{"formula": "Rh2CrSn", "sg": "I4/mmm", "xc": "r²SCAN", "volume [Å³ per atom]": 15.1}
{"formula": "K3Ca2SbO6", "sg": "C2/m", "xc": "diffusion Monte Carlo on cohesion (with LDA's fixed nodes, against r²SCAN)", "correction by diffusion Monte Carlo to the cohesive energy [eV per atom]": -0.02}